Simulation summary

orthorhombic dihydroxyaluminum sodium carbonate (space group Imma, no. 74) was studied in r²SCAN, where its quadrupole coupling size (Al) equals 6.26 MHz, its highest NQR line (Al) equals 1.84 MHz, its field gradient Vzz (H) equals 3.41 ×10²¹ V/m², its field gradient's asymmetry (H) equals 0.02, its quadrupole coupling size (H) equals 0.235 MHz and its highest NQR line (H) equals 0.178 MHz. orthorhombic AlCuBa (space group Pnma, no. 62) was studied in r²SCAN, where its unscreened plasma energy of free electrons equals 2.41 eV, its least unscreened plasma energy over polarisations equals 1.67 eV, its lowest plasmon equals 9.42 eV, its plasmonic quality −ε1/ε2 at 633 nm equals 0.27, its sunlight absorbed by an opaque piece equals 43 % and its daylight through a 10 nm film equals 32 %. CaMnGe2O7 (space group C2) was studied in r²SCAN+U, where its Curie Weiss temperature equals 8.3 K. tetragonal Ga2PtIrCa (space group P4/nmm, no. 129) was studied in r²SCAN, where its reflectance (450 nm) equals 53 %, its reflectance (550 nm) equals 61 %, its reflectance (633 nm) equals 64 % and its reflectance (650 nm) equals 64 %.